compound, space group, case, method, strain energy [meV per atom], "uniaxial stress (+ tensile, − compressive) [GPa]"
MgSnGe2Sb4, No. 8, uniaxial strain ∥ [010]: -1.5%, MACE-MPA-0 (machine-learned potential), 1.306, -1.086